Calculations on the reaction Hf(OiPr)4 → Hf(OiPr)3* + OiPr* (Hf(OiPr)4 = tetraisopropoxohafnium) at a full inhibitor layer of butanethiol (bound by BuSH → C4H9* + S* + ½ H2; 2.7 per nm²) on W (110), bare (1.48 nm² cell, gas at 10 Pa) with transition-state theory on rev-vdW-DF2//r²SCAN+rVV10 (remark: not checked against measurements; an unconfirmed saddle; the inhibitors move aside, over an unknown barrier; with estimated vibrations) yield a common logarithm of the rate coefficient for the reverse process (per second) at 250 °C of 2.3.
Calculations on the reaction N-H* + MoO2(acac)2 → N-MoO2(acac)* + Hacac (MoO2(acac)2 = bis(acetylacetonato)dioxomolybdenum) at a full inhibitor layer of acetylacetone (enol) (bound by Hacac + NH2* → C5H7O2* + NH3; 3.4 per nm²), less one molecule per cell, on amorphous Si3N4 surface with 4.3 NH2 nm⁻² and 4.3 NH nm⁻² (1.16 nm² cell, gas at 10 Pa) with transition-state theory on ωB97M-V//r²SCAN+rVV10 (remark: not checked against measurements; its edge-sharing tetrahedra may be unusually reactive; one patch of a glass that a learned potential made; the slab has a lower form; with estimated vibrations) yield a common logarithm of the rate coefficient for the reverse process (per second) at 250 °C of 1.6 and a log10 of the reaction probability per impingement at T = 250 °C of -17.3.